formula, symmetry, case, functional, remark, result
α-quartz SiO2, P3221, "pair made of C at the Si position and F at the O position, ground-state configuration in each charge state", DD-r2SCAN, not checked against measurements, "lowest principal value of the elastic dipole tensor for q = +1, EF = E_VBM (positive = expansive) -7.7 eV; elastic dipole tensor, middle principal component, q = +1, EF at VBM, positive if the defect expands the lattice -6.2 eV; largest principal value of the elastic dipole tensor in charge state +1 with the Fermi level at the VBM (positive for lattice expansion) 1.4 eV"
InGaZnO4 in the amorphous phase, -, "O atom (bonded to 1 In, 1 Ga and 1 Zn; 1.59 Å from the defect) at an O vacancy holding two H (charge +2; as one H on metal and a hydroxyl; the missing O was bonded to 3 In and 1 Zn; nearest metals Zn at 1.7 Å, In at 2.2 Å, In at 2.3 Å, In at 2.5 Å and Zn at 3.0 Å)", HSE06 on r2SCAN geometries, such values missed their lab check; a learned potential made the glass, ¹⁷O quadrupole coupling constant (C_Q) 4.42 MHz